We ran rMS-RPBEl on Mn4As6S3 (R3m) (remark: doubtful: the average over energy may be far from the value at the Fermi level itself, and can even change the other way) and found that its DOS within ~0.4 eV of EF is 0.236 states/eV per atom. We ran r2SCAN on a neutral Ni vacancy (site 1 of 2) in PtNi6Ge (P-6m2) (24-atom cell) and found that its DOS within ~0.4 eV of EF is 1.045 states/eV per atom, its spin polarization near EF is -55.51 %, its net magnetic moment of the simulation cell (spin only) is 10.42 μB and its maximum site-projected spin moment is 0.668 μB. We ran BEEF-vdW on monoclinic MoVPt2Se8 (P2) and found that its DOS within ~0.4 eV of EF is 0.368 states/eV per atom, its spin polarization near EF is -14.35 % and its maximum site-projected spin moment is 1.098 μB. We ran HSE12s on a neutral selenium vacancy (V_{Se}) (next to 3 In and 1 Sn) in rhombohedral MgSnIn4Se8 (R3m) (calculated in a cell of 28 atoms) (remark: doubtful: the average over energy may be far from the value at the Fermi level itself, and can even change the other way) and found that its DOS within ~0.4 eV of EF is 0.053 states/eV per atom. We ran WC on tetragonal ordered BaIn2.5Al1.5 (P-4m2) and found that its DOS within ~0.4 eV of EF is 0.313 states/eV per atom. When Hf substituting for Gd in GdAgSi (P-62m) (1 in 9) is calculated with r2SCAN, the DOS within ~0.4 eV of EF is 0.224 states/eV per atom, the spin polarization near EF is 28.38 %, the net magnetic moment of the simulation cell (spin only) is 56.78 μB and the maximum site-projected spin moment is 7.125 μB. When a neutral phosphorus-on-arsenic antisite defect (P_{As}) in rhombohedral La8As3PSe4 (R-3m) (calculated in a cell of 32 atoms) is calculated with PBEsol, the DOS within ~0.4 eV of EF is 0.428 states/eV per atom. When a neutral oxygen vacancy (V_{O}) (site 1 of 2) in tetragonal SrYCr2O8 (I-4m2) (calculated in a cell of 36 atoms) is calculated with PBEsol, the DOS within ~0.4 eV of EF is 0.451 states/eV per atom, the spin polarization near EF is 70.25 % and the net magnetic moment of the simulation cell (spin only) is 4.966 μB. When cobalt-site manganese (Mn_{Co}) (14-fold site) in tetragonal ordered Hf2.5Zr0.5Co2 (P4/mmm) (1/16 substitution) is calculated with PBEsol, the DOS within ~0.4 eV of EF is 0.953 states/eV per atom, the spin polarization near EF is -0.20 % and the maximum site-projected spin moment is 0.678 μB. When Y3InO (P63/mmc) is calculated with r2SCAN, the DOS within ~0.4 eV of EF is 0.806 states/eV per atom. When a neutral arsenic vacancy (V_{As}) (site 1 of 2) in triclinic La6GeAs3S2 (P-1) (calculated in a cell of 36 atoms) is calculated with HSE06, the DOS within ~0.4 eV of EF is 0.290 states/eV per atom. We ran HSE12s on gallium-site mercury (Hg_{Ga}) (11-fold site) in trigonal Co2Ga3 (P-3m1) (doped with 5.56% mercury) and found that its DOS within ~0.4 eV of EF is 0.471 states/eV per atom. We ran HSE06 on a neutral platinum vacancy (V_{Pt}) in tetragonal Sc2Rh4Pt2B (I4/mmm) (calculated in a cell of 36 atoms) and found that its DOS within ~0.4 eV of EF is 0.521 states/eV per atom. When trigonal HfIr3B4 (P-3) is calculated with HSE06, the DOS within ~0.4 eV of EF is 0.200 states/eV per atom. When trigonal Hf2Ni3CuAl2 (P3m1) is calculated with LDA, the DOS within ~0.4 eV of EF is 0.552 states/eV per atom. When germanium-site silicon (Si_{Ge}) in hexagonal LaCu3Ge2 (P63/mmc) (1/12 substitution) is calculated with r2SCAN, the DOS within ~0.4 eV of EF is 0.382 states/eV per atom. When hexagonal CaCu2Ga3 (P6/mmm) is calculated with PBEsol, the DOS within ~0.4 eV of EF is 0.260 states/eV per atom. We ran BLYP on oxygen-site hydrogen (H_{O}) (site 1 of 4) in orthorhombic ordered Hf0.5Ti0.5WO4 (Cmm2) (doped with 6.25% hydrogen) and found that its DOS within ~0.4 eV of EF is 0.383 states/eV per atom. We ran AM05 on carbon-site silicon (Si_{C}) (site 1 of 2) in trigonal dimolybdenum carbide (P-31m) (1/9 substitution) and found that its DOS within ~0.4 eV of EF is 0.605 states/eV per atom. We ran rSCAN on orthorhombic Sr2AgGeSi2 (Fmmm) and found that its DOS within ~0.4 eV of EF is 0.193 states/eV per atom. When sulfur-site nitrogen (N_{S}) (site 1 of 3) in monoclinic PdNb2S6 (C2/m) (1/18 substitution) is calculated with HSEsol, the DOS within ~0.4 eV of EF is 0.143 states/eV per atom. When a neutral magnesium vacancy (V_{Mg}) (site 2 of 2) in tetragonal Mg3Au12In (P4/mmm) (calculated in a cell of 32 atoms) is calculated with r2SCAN+rVV10, the DOS within ~0.4 eV of EF is 0.297 states/eV per atom. We ran SCAN+rVV10 on monoclinic Ga8TaTe7 (Pm) (pair in the middle configuration) and found that its DOS within ~0.4 eV of EF is 0.294 states/eV per atom. We ran HSE06 on orthorhombic Hf5Zn2Al (Fmmm) and found that its DOS within ~0.4 eV of EF is 0.657 states/eV per atom.